Computed values

With DFT-PBE, we obtain for ScTaO4 [Cmmm] (remark: doubtful) a hole mass (harmonic mean over directions) of 2.280 m_e.
With DFT-PBEsol, we obtain for ordered Cd$_{0.5}$Zn$_{0.5}$Se$_{0.5}$Te$_{0.5}$ [R3m] a hole mass (harmonic mean over directions) of 0.158 m_e.
With DFT-PBE, we obtain for niobium nitride [I4$_{1}$md] a hole mass (harmonic mean over directions) of 0.863 m_e.
Calculations on hexagonal InGaO3 [P63/mmc] with DFT-PBE yield a hole mass (harmonic mean over directions) of 1.562 m_e.